Within r²SCAN, AuAlSeS [P-1] is found to have a formation energy of -0.71 eV per atom. magnesium chromium oxide (MgCr2O5) [Cmcm] was studied in PBEsol, where its density of states within about 0.4 eV of the Fermi level equals 0.338 states/eV per atom and its spin polarisation near the Fermi level equals 90.93 %. Ga6As5Sb [Pmm2] was studied in GFN1-xTB (tight binding), where its elastic Debye temperature equals 266.5 K. Within r²SCAN, CdIr2Ge2 [I4/mmm] is found to have a formation energy of -0.13 eV per atom. TaNO [I41md] was studied in r²SCAN, where its lattice constant a equals 3.907 Å, its lattice constant c equals 10.28 Å, its density equals 8.929 g/cm³, its mean distance to the nearest neighbour equals 1.950 Å, its shortest distance from N to its first shell of neighbours equals 1.941 Å and its longest distance from N to its first shell of neighbours equals 2.052 Å. Within LDA, antiperovskite Co3CuN is found to have a density of states within about 0.2 eV of the Fermi level of 1.456 states/eV per atom, a spin polarisation near the Fermi level of -57.00 % and a largest spin moment on one atom of 1.203 μB. Within PBEsol+D3, tin chloride (SnCl3) [C2/m] (at 6 GPa) (remark: doubtful: the cells may differ in a second way, such as a distortion that only some of them made, so their differences needn't come from the stated change) is found to have a volume of 22.1 Å³ per atom. ZnN2F2 [C2/m] (at 0.5 GPa) was studied in HSE06+D3(BJ), where its lowest optical phonon at the zone centre (negative if imaginary) equals 54.92 cm⁻¹. Within PBEsol, Ti5Ir [Cmmm] is found to have a volume of 15.7 Å³ per atom. Within optB88-vdW, ordered Ti0.2Zr0.8S0.6Se1.4 [P3m1] is found to have a formation energy of -1.49 eV per atom. Ba2In [I4/mcm] was studied in LDA, where its density of states within about 0.2 eV of the Fermi level equals 1.080 states/eV per atom. HfTiGe2 [R-3m] was studied in BEEF-vdW, where its formation energy equals -0.47 eV per atom. Na3Ca3AsSb2 [P-62m] was studied in rVV10, where its formation energy equals -0.82 eV per atom. CdHfO3 [R-3] (+0.8% biaxial strain in the (10-10) plane) was studied in r²SCAN, where its energy relative to the unstrained cell equals 1.116 meV/atom and its mean in-plane stress, positive in tension equals 1.690 GPa. Within HSE06+D3(BJ), tin zirconium selenide (Sn2ZrSe6) [R-3] is found to have a lowest optical phonon at the zone centre (negative if imaginary) of 14.61 cm⁻¹. Ru4S3OCl4 [P3m1] was studied in r2SCAN+rVV10, where its density of states within about 0.4 eV of the Fermi level equals 0.618 states/eV per atom, its spin polarisation near the Fermi level equals -20.83 % and its largest spin moment on one atom equals 0.424 μB.